Simulation summary

When I4/mmm KrF2(101) on P42/mnm TiO2(110) is calculated with r2SCAN+rVV10 with HSE06 band edges, the barrier height for holes going from KrF2 to TiO2 is -1.37 eV and the barrier height for electrons going from TiO2 to KrF2 is -0.105 eV.
We ran HSE06+SOC on the interface of MgZnO (Mg content 25%) with ZnO, (10−10) orientation, at the in-plane lattice constant of GaN and found that its barrier height for electrons going from Mg0.25Zn0.75O to ZnO is -0.318 eV, its calculated Eg(Mg0.25Zn0.75O) is 3.03 eV and its calculated Eg(ZnO) is 2.47 eV.
We ran HSE06 hybrid DFT on GaGeO3 (P21/c) and found that its calculated Eg is 3.8 eV.
We ran r2SCAN+rVV10 on Fm-3m CoSi2(110) on P-1 HfZrO4(001) [baddeleyite (001)] (remark: this method failed a lab check: work of separation) and found that its work of separation is 1.48 J/m2.
When a half-Heusler LiAlSi(110)/cubic GaAs(100) stack, coincidence cell 2 is calculated with r2SCAN+rVV10, the minimum atom–atom distance between film and substrate is 2.46 Å.
When orthorhombic TlI(010) with a tetragonal CuGaTe2(110) overlayer is calculated with r2SCAN+rVV10 with HSE06 band edges, the barrier height for holes going from CuGaTe2 to TlI is 0.925 eV and the barrier height for electrons going from TlI to CuGaTe2 is -0.125 eV.
When a film of hexagonal MoC(10-11) on rhombohedral CaGa2As2(10-14) is calculated with r2SCAN+rVV10 with HSE06 band edges (remark: this method failed a lab check: a barrier's change between two metals on one substrate), the ΦBn is 0.697 eV and the ΦBp is -0.294 eV.
When Pnma Nb2C(100) on Im-3m W(100) is calculated with r2SCAN+rVV10, the work of separation is 5.85 J/m2, the minimum atom–atom distance between film and substrate is 2.26 Å and the Φ(Nb2C) − Φ(W) is -0.914 eV.
When Pa-3 SrN2O6(100) on F-43m GaAs(100) is calculated with r2SCAN+rVV10, the work of separation is 0.330 J/m2, the minimum atom–atom distance between film and substrate is 2.27 Å and the interface dipole (ID) is 0.0315 eV.
When BN on SnSe2 is calculated with r2SCAN+rVV10, the interface binding energy is 14.4 meV Å⁻², the interlayer separation is 3.51 Å and the interfacial dipole shift is -0.166 eV.
When a rhombohedral NiS(02-21)/cubic InP(110) stack is calculated with r2SCAN+rVV10, the minimum atom–atom distance between film and substrate is 2.19 Å and the interface dipole (ID) is 0.546 eV.
We ran r2SCAN+rVV10 with HSE06 band edges on a film of fcc Pd(111) on rhombohedral InBO3(10-11) (remark: this method failed a lab check: a barrier's change between two metals on one substrate) and found that its ΦBn is 1.93 eV and its ΦBp is 2.83 eV.
When a film of hexagonal WN(10-10) on zircon-type ZrSiO4(110) is calculated with r2SCAN+rVV10 with HSE06 band edges (remark: this method failed a lab check: a barrier's change between two metals on one substrate), the ΦBn is 2.20 eV and the ΦBp is 4.29 eV.
We ran r2SCAN+rVV10 on Fm-3m NiSi2(111) on Pnma TiSi(001) and found that its work of separation is 2.86 J/m2, its minimum atom–atom distance between film and substrate is 2.36 Å and its Φ(NiSi2) − Φ(TiSi) is 0.528 eV.
We ran r2SCAN+rVV10 on a hexagonal Dy(10-10)/tetragonal AgInSe2(101) stack (remark: this method failed a lab check: work of separation) and found that its work of separation is 2.62 J/m2.
We ran r2SCAN+rVV10 with HSE06 band edges on monoclinic HfZrO4(001) [ferroelectric hafnia (100)] with a cubic Sc4C3(100) overlayer and found that its barrier height for holes going from Sc4C3 to HfZrO4 is 4.07 eV and its barrier height for electrons going from HfZrO4 to Sc4C3 is -0.676 eV.
We ran r2SCAN+rVV10 with HSE06 band edges on a bilayer with MoTeS on top of Mo0.5W0.5S2 (remark: this method failed a lab check: barrier for holes) and found that its barrier height for holes going from Mo0.5W0.5S2 to MoTeS is 0.141 eV.
When an orthorhombic MoO3(100)/monoclinic As2Te3(001) stack is calculated with r2SCAN+rVV10, the work of separation is 0.253 J/m2, the minimum atom–atom distance between film and substrate is 2.86 Å and the interface dipole (ID) is 1.40 eV.
When an orthorhombic Bi2O2S(021)/rhombohedral KHoS2(10-11) stack, coincidence cell 2 is calculated with r2SCAN+rVV10, the work of separation is 0.581 J/m2, the minimum atom–atom distance between film and substrate is 2.15 Å and the interface dipole (ID) is 0.477 eV.
We ran r2SCAN+rVV10 on an orthorhombic ScGe(010)/fcc Pd(100) stack and found that its work of separation is 3.99 J/m2, its minimum atom–atom distance between film and substrate is 2.69 Å and its Φ(ScGe) − Φ(Pd) is -2.18 eV.
When a cubic SrPd2(110)/cubic GaP(110) stack is calculated with r2SCAN+rVV10, the minimum atom–atom distance between film and substrate is 2.32 Å and the interface dipole (ID) is -1.03 eV.
We ran r2SCAN+rVV10 with HSE06 band edges on fluorite-type HgF2(111) with a hexagonal WSe2(0001) overlayer and found that its barrier height for holes going from WSe2 to HgF2 is 2.13 eV and its barrier height for electrons going from HgF2 to WSe2 is 1.06 eV.
When a film of A15 Nb3Au(100) on trigonal Ge2Sb2Te5(0001), coincidence cell 2 is calculated with r2SCAN+rVV10 with HSE06 band edges (remark: this method failed a lab check: a barrier's change between two metals on one substrate), the ΦBn is 0.451 eV and the ΦBp is -0.119 eV.
We ran r2SCAN+rVV10 on Cc Cu2SiS3(010) on P-4m2 InGaSb2(112) [zincblende (110)], fit 2 and found that its work of separation is 0.459 J/m2, its minimum atom–atom distance between film and substrate is 2.44 Å and its interface dipole (ID) is 0.674 eV.